Computed values

Compound	Space group	System	Method	Remark	Result
monoclinic hafnium oxide	-	substitutional strontium on the hafnium site next to interstitial hydrogen (Sr_Hf–Hᵢ), spin magnetic moments of 0 and 1 μB in charge states +1 and 0, respectively	r2SCAN meta-GGA	one charge is never the lowest (negative U); the carrier changes its orbital on the way; from an extrapolated curve; such barriers missed their lab check, and real ones can be far lower	classical electron trapping barrier from configuration-coordinate potential energy curves, defect charge +1 before capture 0.03 eV; non-radiative electron-capture barrier by Marcus theory, starting from charge state +1 0.01 eV
4H-silicon carbide	P6₃mc	substitutional manganese on the silicon site (MnSi), quasi-cubic Si site, spin moment 3 μB in charge state 0 and 4 μB in charge state -1	r2SCAN meta-GGA	the carrier changes its orbital on the way; from an extrapolated curve; such barriers missed their lab check, and real ones can be far lower	classical electron trapping barrier from configuration-coordinate potential energy curves, defect charge 0 before capture 0.45 eV; classical hole trapping barrier from configuration-coordinate potential energy curves, defect charge -1 before capture 0.98 eV
hexagonal lanthanum oxide	P3̄m1	substitutional zinc on the lanthanum site (ZnLa), spin magnetic moments of 0 and 1 μB in charge states -1 and -2, respectively	r2SCAN meta-GGA	one charge is never the lowest (negative U); one vibration describes it poorly; the host also self-traps holes; such barriers missed their lab check, and real ones can be far lower	classical hole trapping barrier from configuration-coordinate potential energy curves, defect charge -2 before capture 2.19 eV
cubic indium phosphide	F4̄3m	phosphorus vacancy (VP), spin magnetic moments of 0 and 1 μB in charge states +1 and 0, respectively	HSE06 hybrid DFT	one charge is never the lowest (negative U); such barriers missed their lab check, and real ones can be far lower	classical electron trapping barrier from configuration-coordinate potential energy curves, defect charge +1 before capture 0.05 eV; non-radiative electron-capture barrier by Marcus theory, starting from charge state +1 0.05 eV; Marcus-theory energy barrier to hole capture, initial charge 0 0.43 eV
corundum (alumina)	-	substitutional antimony on the aluminum site (SbAl), spin magnetic moments of 0 and 1 μB in charge states +2 and +1, respectively	HISS	one charge is never the lowest (negative U); from an extrapolated curve; such barriers missed their lab check, and real ones can be far lower	classical electron trapping barrier from configuration-coordinate potential energy curves, defect charge +2 before capture 0.57 eV
hafnon (hafnium silicate)	-	substitutional aluminum on the silicon site (AlSi), spin magnetic moments of 2 and 1 μB in charge states +1 and 0, respectively	HISS	the same atoms are lower as another defect; from an extrapolated curve; such barriers missed their lab check, and real ones can be far lower	classical hole trapping barrier from configuration-coordinate potential energy curves, defect charge 0 before capture 0.07 eV; Marcus-theory energy barrier to hole capture, initial charge 0 0.07 eV
beta-silicon nitride	-	substitutional boron on the silicon site next to interstitial hydrogen (B_Si–Hᵢ), overall spin moment 1 μB when the defect charge is -1, 0 μB when it is -2, metastable arrangement when it is -2	DD-r2SCAN	one charge is never the lowest (negative U); it has rearranged away from the named sites; the pair isn't bound at some charges; one vibration describes it poorly; such barriers missed their lab check, and real ones can be far lower	classical electron trapping barrier from configuration-coordinate potential energy curves, defect charge -1 before capture 1.16 eV; non-radiative electron-capture barrier by Marcus theory, starting from charge state -1 0.13 eV; Marcus-theory energy barrier to hole capture, initial charge -2 0.45 eV
alpha-quartz SiO2	P3221	vacancy of O, net spin 0 μB at charge +2 and 1 μB at charge +1	DD-r2SCAN	one charge is never the lowest (negative U); the carrier changes its orbital on the way; one vibration describes it poorly; such barriers missed their lab check, and real ones can be far lower	classical hole trapping barrier from configuration-coordinate potential energy curves, defect charge +1 before capture 1.16 eV; Marcus-theory energy barrier to hole capture, initial charge +1 0.44 eV